Computed values

Within r²SCAN, the 237Np Mössbauer spectrum of Na3Mg2NpSe6 [C2/m] is found to have an isomer shift against NpAl2 (Np) of -14 mm/s.
Within r2SCAN+rVV10, the Mössbauer hyperfine parameters of 237Np in NpSc2Ag2Se6 [C2/m, monoclinic] is found to have an isomer shift against NpAl2 (Np) of 1 mm/s.
Within r²SCAN, the Mössbauer hyperfine parameters of 237Np in CaNpO8Se2 [P-1, triclinic] is found to have an isomer shift against NpAl2 (Np) of -49 mm/s.
The Mössbauer hyperfine parameters of 237Np in NpSrCs2O6 [Fm-3m, cubic] was studied in r²SCAN, where its isomer shift against NpAl2 (Np) equals -89 mm/s and its quadrupole coupling (Np) equals 0.00 mm/s.
The Mössbauer hyperfine parameters of 237Np in Na3NpO4(OH)2·2H2O [P21/c, monoclinic] was studied in r²SCAN, where its isomer shift against NpAl2 (Np) equals -79 mm/s, its quadrupole coupling (Np) equals -137.88 mm/s, its field gradient Vzz (Np) equals -70.5 ×10²¹ V/m² and its field gradient's asymmetry (Np) equals 0.34.
Within r²SCAN, the Mössbauer hyperfine parameters of 237Np in NpSc2NiO8 [C2/m, monoclinic] is found to have an isomer shift against NpAl2 (Np) of -82 mm/s.
The Mössbauer hyperfine parameters of 237Np in Sn2NpTl3S6 [C2/m, monoclinic] was studied in r2SCAN+rVV10, where its isomer shift against NpAl2 (Np) equals -6 mm/s.
The 237Np Mössbauer spectrum of Cs2Ce2NpS6 [C2/m] was studied in r2SCAN+rVV10, where its isomer shift against NpAl2 (Np) equals -1 mm/s.
The Mössbauer hyperfine parameters of 237Np in NpZnKO5 [C2/c, monoclinic] was studied in r²SCAN, where its isomer shift against NpAl2 (Np) equals -81 mm/s, its quadrupole coupling (Np) equals -61.82 mm/s, its field gradient Vzz (Np) equals -31.6 ×10²¹ V/m² and its field gradient's asymmetry (Np) equals 0.16.
The Mössbauer hyperfine parameters of 237Np in NpInBa2S6 [P21/c, monoclinic] was studied in r2SCAN+rVV10, where its isomer shift against NpAl2 (Np) equals -21 mm/s.
The Mössbauer hyperfine parameters of 237Np in NpURb2Se6 [Fm-3m, cubic] was studied in r2SCAN+rVV10, where its isomer shift against NpAl2 (Np) equals -2 mm/s and its quadrupole coupling (Np) equals 0.00 mm/s.
Within r²SCAN, the Mössbauer hyperfine parameters of 237Np in NpAlLaO6 [P-31c, trigonal] is found to have an isomer shift against NpAl2 (Np) of -62 mm/s.
Within r²SCAN, the Mössbauer hyperfine parameters of 237Np in PuNpY2O8 [P-1, triclinic] is found to have an isomer shift against NpAl2 (Np) of -31 mm/s.
The 237Np Mössbauer spectrum of NpPu2F11 [Ibam] was studied in r²SCAN, where its isomer shift against NpAl2 (Np) equals -3 mm/s.
Within r2SCAN+rVV10, the Mössbauer hyperfine parameters of 237Np in NpSc3Tl3Se8 [R-3m, rhombohedral] is found to have an isomer shift against NpAl2 (Np) of -2 mm/s.
Within r2SCAN+rVV10, the Mössbauer hyperfine parameters of 237Np in NpAcN2I [P21/m, monoclinic] is found to have an isomer shift against NpAl2 (Np) of -13 mm/s.
Within r2SCAN+rVV10, the Mössbauer hyperfine parameters of 237Np in PuNpRb2S4 [P2/m, monoclinic] is found to have an isomer shift against NpAl2 (Np) of 21 mm/s.
The 237Np Mössbauer spectrum of NpCl6 [R-3] was studied in r2SCAN+rVV10, where its isomer shift against NpAl2 (Np) equals -44 mm/s.
Within r²SCAN, the Mössbauer hyperfine parameters of 237Np in NpSrRbBr6 [P-31c, trigonal] is found to have an isomer shift against NpAl2 (Np) of 29 mm/s.
Within r²SCAN, the Mössbauer hyperfine parameters of 237Np in NpPb2KBr8 [P2/m, monoclinic] is found to have an isomer shift against NpAl2 (Np) of 29 mm/s.
Within r²SCAN, the Mössbauer hyperfine parameters of 237Np in NpMnNa2Se4 [P2/m, monoclinic] is found to have an isomer shift against NpAl2 (Np) of 0.00 mm/s.
The 237Np Mössbauer spectrum of Ag2PbNpI8 [P-1] was studied in r²SCAN, where its isomer shift against NpAl2 (Np) equals 4 mm/s.
The Mössbauer hyperfine parameters of 237Np in NpTl2F6 [Cmcm, orthorhombic] was studied in r²SCAN, where its isomer shift against NpAl2 (Np) equals -6 mm/s.
Within r²SCAN, the Mössbauer hyperfine parameters of 237Np in NpPd2K2S4 [C2/m, monoclinic] is found to have an isomer shift against NpAl2 (Np) of 3 mm/s.